{"formula": "tetragonal Sn4AlAg3Sr2", "sg": "P-4m2", "case": "neutral vacant Ag site (5-fold site), supercell size: 30 atoms", "xc": "r2SCAN+D3(BJ)-ATM", "mean density of states in a window of roughly ±0.4 eV centred on EF [states/eV per atom]": 0.291}
{"formula": "Sc2Pt9Ni", "sg": "P4/mmm", "case": "Au substituting for Pt (site 1 of 4), 1 in 18", "xc": "PBEsol", "mean density of states in a window of roughly ±0.4 eV centred on EF [states/eV per atom]": 0.980, "spin polarization around the Fermi energy [%]": -8.14}
{"formula": "cubic Fe2MnSi", "sg": "Fm-3m", "xc": "HLE17", "mean density of states in a window of roughly ±0.4 eV centred on EF [states/eV per atom]": 1.037, "spin polarization around the Fermi energy [%]": -55.02, "largest local magnetic moment (spin contribution) [μB]": 2.971}
{"formula": "tetragonal NiRb3O2", "sg": "P4_2/mnm", "case": "Co-on-Ni substitution, 1-in-4 replacement", "xc": "HSE06", "substitution energy [eV]": -0.3}